When the reaction Si-N + HBr → Si-Br + H-N of one molecule with one Si-N bond in a-SiCN:H with 39 at.% H (modeled as Si₃₆N₂₂C₂₈H₅₄) (at one 1.76 Å bond picked for a low transition state, with the attacked Si bonded to 1 H, 1 N and 2 C, and the leaving N to 3 Si at angles of 112° and 128° to the bond) is calculated with r²SCAN+rVV10 (remark: not checked against measurements; the glass is a bond-switching model; the molecule is no longer intact at the start), the energy of the molecule beside the bond before it reacts (relative to the free gas and the empty glass) is -0.59 eV.